DFT results

## β-Si₃N₄ (0001) with surface densities of 6.0 nm⁻² for NH₂ and 6.0 nm⁻² for NH, intact adsorbed Br2, coverage 0.67 per nm²
r2SCAN on r2SCAN+rVV10 geometries results
vacuum-level shift upon adsorption (vs. the adsorbate-free surface): 0.85 eV

## H-terminated Ge(001)-(2×1), reaction H* + H* → H2(g) (recombinative desorption) at neighbouring atoms of two dimers in one row (Ge-H and Ge-H), 2.56 nm² cell
rev-vdW-DF2//r2SCAN+rVV10 results
remark: not checked against measurements
reaction energy to the separated products: 1.18 eV
energy change of reaction up to the adsorbed products: 1.31 eV
desorption energy of the gas-phase product: -0.13 eV

## La/Nb co-doped tetragonal HfO₂ (P42/nmc) with 6.25% La and 6.25% Nb on the cation sites, clamped to the polar phase's (001) plane at 0% biaxial strain, in its own lowest orientation, one quasi-random Hf28La2Nb2O64 cell
r2SCAN+rVV10 results
remark: not checked against measurements; the tetragonal cell is distorted, and is tetragonal only on average
calculated band gap Eg (counting any defect levels): 3.63 eV

## NH₂NH on the (111) surface of rhodium precovered with 2.0 CH₂CHCH₂ species per nm², 1.01 nm² cell
RPBE//rev-vdW-DF2 results
remark: the same calculation in rev-vdW-DF2 missed its lab check on clean surfaces
formation energy relative to NH₃(g) and H₂(g): 1.81 eV
change in E_ads with respect to the pristine surface (positive = less strongly bound): 0.31 eV